Calculated properties

| Compound | Symmetry | Theory | Elastic tensor component C$_{11}$ [GPa] | Elastic tensor component C$_{12}$ [GPa] | Elastic tensor component C$_{13}$ [GPa] | Elastic tensor component C$_{22}$ [GPa] | Elastic tensor component C$_{23}$ [GPa] | Elastic tensor component C$_{33}$ [GPa] |
|---|---|---|---|---|---|---|---|---|
| SrY$_{8}$ | Fmmm | r2SCAN | 50.3 | 29.1 | 26.1 | 44.2 | 32.0 | 42.9 |